First-principles data

HSEsol run on tetragonal RbNbO3 (rubidium niobate) (space group P4mm) finished: computed minimum direct energy gap = 4.14 eV, computed electronic band gap Eg with SOC included = 3.10 eV, D_calc = 4.75 g cm⁻³